Computed values

Compound	System	Method	Remark	Quadrupole coupling C_Q of ¹⁷O [MHz]
a-InGaZnO4 at a low density of 5.53 g/cm³	O atom (bonded to 2 In and 2 Zn at 2.01 to 2.16 Å), defect-free, melt-quenched sample 1	LAK on r2SCAN geometries	such values missed their lab check; a learned potential made the glass	-3.63